Simulation summary

Compound & Case & Functional & Remark & Result \\
\hline
CH3O adsorbed on Al/Cu-terminated η2-CuAl(001) (axes b < c < a) & - & rev-vdW-DF2 & - & net Bader charge on the adsorbate -0.93 e; work function change on adsorption (one adsorbate per 1.23 nm²) -0.29 eV; highest harmonic wavenumber of the adsorbate 3008 cm-1 \\
sublimation of crystalline VF5 as intact molecules & chain structure, space group Pnma, 8 formula units per primitive cell & rev-vdW-DF2 & this method missed its lab check on differences between like compounds; this functional's sublimation energies depend on the pseudopotentials & sublimation enthalpy at 298 K 36.1 kJ/mol \\